Computed values

PBE run on NiB2 [Pmmn] finished: magnetic moment per atom = 0.0 μ_B/atom
r2SCAN+rVV10 run on SnRb2Br5Cl [I4mm, No. 107] finished: magnetic moment per atom = 0.0 μ_B/atom
r2SCAN run on sodium tin phosphide NaSnP [P63mc, No. 186] finished: magnetic moment per atom = 0.0 μ_B/atom
r2SCAN run on Lu2Zr4SnSb2 [I4/mmm] finished: magnetic moment per atom = 0.0 μ_B/atom
rev-vdW-DF2 run on cesium gold hydride Cs2AuH2 [P-3m1, No. 164] finished: magnetic moment per atom = 0.0 μ_B/atom
HSEsol run on Lu2SeS2 [Immm] finished: magnetic moment per atom = 0.0 μ_B/atom
r2SCAN run on K2RhF6 [P-3m1] finished: magnetic moment per atom = 0.0 μ_B/atom
r2SCAN run on Hg2WO4 [C2/c] finished: magnetic moment per atom = 0.0 μ_B/atom
r2SCANh run on beryllium tungsten nitride BeWN2 [P63mc, No. 186] finished: magnetic moment per atom = 0.0 μ_B/atom
r2SCAN+D4 run on TaSbO3 [I-4, No. 82] finished: magnetic moment per atom = 0.0 μ_B/atom
r2SCAN run on Ba2Bi [I4/mmm] finished: magnetic moment per atom = 0.0 μ_B/atom
r2SCAN run on gold gallium telluride AuGaTe2 [Ibam, No. 72] finished: magnetic moment per atom = 0.0 μ_B/atom